Crystal  Symmetry  Functional  Result
Hg2GeS4  I-4  DD-RSH-CAM with spin-orbit coupling  calculated excess of the least direct gap over the band gap by DD-RSH-CAM 0.00 eV
Mg$_{5}$O$_{4}$Te  P4/nmm  r2SCAN+rVV10  net moment 0.00 μB/atom
Ba$_{2}$O(O$_{2}$)  P4/mmm  HSE06  calculated band gap 2.36 eV
Yb$_{3}$Mg$_{3}$Ga$_{2}$Ge  P$\bar{6}$2m  r2SCAN  density 6.52 g/cm³; energy above competing phases 15 meV/atom; cohesive energy 2.82 eV/atom; states at Fermi level 0.94 per eV per atom